- 4H-SiC, vacancy-phosphorus pair (VSi–PSi), 4H polytype, charge 0, spin 3/2, on the hexagonal site of Si and the quasi-cubic site of Si, about Cs symmetry, nucleus: Si with 4 C at 1.84 to 1.90 Å, 3.71 Å from the atom with the most spin, mean of 2 alike: DFT-HSE06 atomic spin population (Voronoi partitioning) 0.010 electrons, atomic s spin population ρs (PAW sphere) -0.003 electrons, integrated p spin density inside the atomic PAW sphere -0.006 electrons, integrated d spin density inside the atomic PAW sphere 0.011 electrons
- Si-I, oxygen-zinc pair (Oᵢ–Zn_Si), charge -1, spin 1/2, about Cs symmetry, nucleus: Si with 1 O at 1.63 Å, 2 Si at 2.32 Å and 1 Zn at 2.48 Å, with the most spin: r²SCAN on HSE06 geometries atomic spin population (Voronoi partitioning) 0.256 electrons
- monoclinic HfO₂ in P2₁/c, monoclinic, nitrogen-carbon pair (NO–CO), charge 0, spin 1/2, on the O site with 4 Hf at a mean 2.20 Å and the O site with 3 Hf at a mean 2.08 Å, about C1 symmetry, nucleus: Hf with 6 O at 2.02 to 2.36 Å and 1 C at 2.31 Å, 2.31 Å from the atom with the most spin: r²SCAN on HSE06 geometries (remark: this charge is never the stable one) atomic spin population (Voronoi partitioning) 0.033 electrons
- α-quartz SiO₂, phosphorus-carbon pair (PSi–CSi), charge 0, spin 1/2, about C1 symmetry, nucleus: Si with 4 O at 1.61 to 1.62 Å, 2.89 Å from the atom with the most spin: PBEsol on HSE06 geometries (remark: this charge is never the stable one) atomic spin population (Voronoi partitioning) 0.017 electrons